DFT results

CsPuVS4 (P21/m)
functional: HSE06 hybrid DFT
calculated minimum direct band gap: 1.44 eV

SnV3Br8 (R-3m)
functional: r2SCAN+U+rVV10
calculated minimum direct band gap: 2.59 eV
calculated band gap including spin-orbit coupling: 2.56 eV

RbSrCdCl5 (C2/c)
functional: HSE06 hybrid DFT
calculated minimum direct band gap: 5.51 eV
calculated band gap including spin-orbit coupling: 5.49 eV

La3ReO6Cl3 (P6_3/m)
functional: r2SCAN meta-GGA
calculated minimum direct band gap: 1.19 eV
calculated band gap including spin-orbit coupling: 1.01 eV

KInSiS4 (Cmcm)
functional: HSE06 hybrid DFT
calculated minimum direct band gap: 2.82 eV
calculated band gap including spin-orbit coupling: 2.74 eV

Cr2Ti3Sb(PO4)6 (P1)
functional: r2SCAN+U
calculated minimum direct band gap: 0.95 eV
calculated band gap including spin-orbit coupling: 0.92 eV

CoGaWO6 (P4_2nm)
functional: HSE06 hybrid DFT
calculated minimum direct band gap: 2.87 eV
calculated band gap including spin-orbit coupling: 2.87 eV

Cr3O4 (I41/amd)
functional: HSE06 hybrid DFT
calculated minimum direct band gap: 2.92 eV

Fr2HgCl4 (I4/mmm)
functional: HSE06 hybrid DFT
calculated minimum direct band gap: 3.86 eV
calculated band gap including spin-orbit coupling: 2.52 eV
calculated smallest same-k valence-to-conduction gap with SOC: 3.73 eV

Tl2Hg2PaI6 (C2/m)
functional: HSE06 hybrid DFT
calculated minimum direct band gap: 2.64 eV

Cs2AgAcCl6 (Fm-3m)
functional: HSE06 hybrid DFT
calculated minimum direct band gap: 5.41 eV
calculated band gap including spin-orbit coupling: 4.71 eV
calculated smallest same-k valence-to-conduction gap with SOC: 5.37 eV

Cs3ICl2 (P-3m1)
functional: HSE06 hybrid DFT
calculated minimum direct band gap: 4.99 eV
calculated band gap including spin-orbit coupling: 4.66 eV
calculated smallest same-k valence-to-conduction gap with SOC: 4.66 eV

RbAg2Br3 (Cmcm)
functional: r2SCAN+rVV10
calculated minimum direct band gap: 2.39 eV

LiCrGe2O6 (P2_1/c)
functional: HSE06 hybrid DFT
calculated minimum direct band gap: 4.76 eV

Rb2CdThS4 (P2/m)
functional: HSE06 hybrid DFT
calculated minimum direct band gap: 3.09 eV
calculated band gap including spin-orbit coupling: 2.86 eV
calculated smallest same-k valence-to-conduction gap with SOC: 3.09 eV

YBi3O6 (R-3)
functional: GW (G0W0 from r2SCAN)
calculated minimum direct band gap: 3.93 eV
QP renormalization factor Z_VBM: 0.76
quasiparticle renormalization factor Z at the CBM: 0.81
calculated band gap including spin-orbit coupling: 3.58 eV
calculated smallest same-k valence-to-conduction gap with SOC: 3.66 eV

CaAc2H8 (Immm)
functional: r2SCAN meta-GGA
calculated minimum direct band gap: 2.96 eV
calculated band gap including spin-orbit coupling: 1.97 eV

Pd2VO6 (P4_2/mnm)
functional: r2SCAN meta-GGA
calculated minimum direct band gap: 0.28 eV

Er2Te4SO14 (P-1)
functional: HSE06 hybrid DFT
remark: 4f levels left out
calculated minimum direct band gap: 4.93 eV
calculated band gap including spin-orbit coupling: 4.84 eV
calculated smallest same-k valence-to-conduction gap with SOC: 4.89 eV

thio-LISICON Li4GeS4
functional: HSE06 hybrid DFT
calculated minimum direct band gap: 3.72 eV
calculated band gap including spin-orbit coupling: 3.64 eV
lab value: band gap 4.13 eV (orthorhombic)

Mg3AsP (P2_1/m)
functional: r2SCAN+rVV10
calculated minimum direct band gap: 1.90 eV

(O2)ZrF5 (Cmmm)
functional: HSE06 hybrid DFT
calculated minimum direct band gap: 1.21 eV

TlErGeBr6 (P312)
functional: r2SCAN+rVV10
remark: 4f levels left out
calculated minimum direct band gap: 3.68 eV
calculated band gap including spin-orbit coupling: 3.28 eV
calculated smallest same-k valence-to-conduction gap with SOC: 3.45 eV

CaBi2Ta2O9 (C2/m)
functional: r2SCAN meta-GGA
calculated minimum direct band gap: 3.26 eV
calculated band gap including spin-orbit coupling: 2.70 eV

HoAgZrS4 (Imma)
functional: HSE06 hybrid DFT
remark: 4f levels left out
calculated minimum direct band gap: 1.43 eV

LiLa2TcO6 (P2_1/c)
functional: HSE06 hybrid DFT
calculated minimum direct band gap: 1.52 eV

K6CaI8 (Fm-3m)
functional: r2SCAN+rVV10
calculated minimum direct band gap: 4.68 eV
calculated band gap including spin-orbit coupling: 4.36 eV

Ba3As2S8 (R-3m)
functional: HSE06 hybrid DFT
calculated minimum direct band gap: 1.91 eV
calculated band gap including spin-orbit coupling: 1.91 eV

Na5MoO4N (Cmcm)
functional: HSE06 hybrid DFT
calculated minimum direct band gap: 4.16 eV
calculated band gap including spin-orbit coupling: 4.10 eV

C9H9NO2S (P-1)
functional: r2SCAN+rVV10
calculated minimum direct band gap: 4.48 eV

Cu3NbSe2S2 (Cmm2)
functional: HSE06 hybrid DFT
calculated minimum direct band gap: 2.84 eV
calculated band gap including spin-orbit coupling: 2.30 eV

RbRh5S8 (C2/m)
functional: HSE06 hybrid DFT
calculated minimum direct band gap: 1.74 eV
calculated band gap including spin-orbit coupling: 1.43 eV